First-principles data

* bare (0001)-oriented ruthenium surface, C atom (bonded to 2 H and C, and to 2 Ru of the surface; one of 2 alike) of intact adsorbed C2H4, adsorbate coverage of 0.99 per nm²: RPBE ΔSCF on r2SCAN+rVV10 geometries (remark: not checked against measurements) C 1s binding energy shift with respect to C bound to 2 H and another C in gaseous C₂H₄ (adsorbate-free surface's work function added) -1.61 eV
* am-SiO₂ with a surface OH concentration of 4.1 per nm², C atom (in a molecule with no bond to the surface; bonded to 3 H and Si; one of 3 alike) of intact adsorbed SiMe3(OEt), adsorbate coverage of 0.69 per nm²: PBEsol ΔSCF on r2SCAN+rVV10 geometries (remark: not checked against measurements; one small patch, and a learned potential made the glass; the surface is metastable, as it has a lower form) core-level C 1s binding-energy shift (relative to C bonded to 3 H and Si in gaseous SiMe3(OEt)) -0.36 eV
* clean monoclinic HfO₂(001) slab, C atom (in C2H6Al; bonded to 3 H and Al, and to Hf of the surface) of reacted AlMe3 (split into C2H6Al (on Hf and O) and CH3 (on Hf)), adsorbate coverage of 0.95 per nm²: r2SCAN ΔSCF on r2SCAN+rVV10 geometries (remark: not checked against measurements; the surface is metastable, as it has a lower form; other products may be lower) C 1s core-electron binding energy shift (ΔCEBE) relative to C attached to 3 H and Al in an isolated Al(CH3)3 molecule -0.38 eV, ΔBE_initial(C 1s) vs. C bonded to 3 H and Al in AlMe3(g) 1.02 eV, final-state (screening) part of the C 1s shift (relative to C bonded to 3 H and Al in gaseous AlMe3) -1.40 eV
* bare α-Al2O3(0001), C atom (bonded to 3 H and Ga; C-Ga 1.99 Å) of intact adsorbed GaMe3, coverage 0.73 per nm²: HSE06 ΔSCF on r2SCAN+rVV10 geometries (remark: not checked against measurements; at best metastable, as a reacted form is lower) shift in carbon 1s binding energy from that of carbon bonded to 3 H and Ga in trimethylgallium vapour 0.04 eV
* bare Si(100), with buckled dimers (p(2×2)), C atom (in C2H6N; bonded to 3 H and N; 2.1 Å above the adsorbate-free surface's top heavy atom) of reacted Sn(NMe2)4 (split into C6H18N3Sn (on Si) and C2H6N (on Si)), coverage 0.85 per nm²: PBEsol ΔSCF on r2SCAN+rVV10 geometries (remark: not checked against measurements; other products may be lower) ΔEB(C 1s) vs. gas-phase Sn[N(CH3)2]4 (C bonded to 3 H and N) -0.07 eV